Calculated properties

Crystal  Case  Theory  Remark  log10 of the uptake selectivity for W(110) over Si3N4 (ratio of rates) at 150 °C  log10 of the uptake selectivity for W(110) over Si3N4 (ratio of rates) at 250 °C  log10 of the uptake selectivity for W(110) over Si3N4 (ratio of rates) at 350 °C
adsorbate-free W(110) against non-crystalline Si3N4 with 4.3 NH2 and 4.3 NH per square nanometre  initial uptake of Mo(CO)6 after the inhibitor (dimethylamino)trimethylsilane (100 Pa; a full layer wherever it stays), precursor supplied at 10 Pa  transition-state theory on rev-vdW-DF2//r2SCAN+rVV10 (no better than guessing on published processes)  this method missed its lab check on sticking probabilities; first steps on ideal surfaces, not a film's selectivity; one patch of a glass that a learned potential made; the slab has a lower form; this approach missed its lab check on selectivity; uptake on W(110) is rough  8.8  6.8  5.4